{"formula": "N at the Σ9 (221)[1-10] symmetric tilt grain boundary in bcc Mo", "case": "most stable site, one solute atom per 0.89 nm²", "xc": "r²SCAN", "closest N-Mo separation at the solute atom [angstrom]": 2.02, "QTAIM charge of the N solute [e]": -1.44, "Voronoi volume of the N solute [Å³]": 11.2}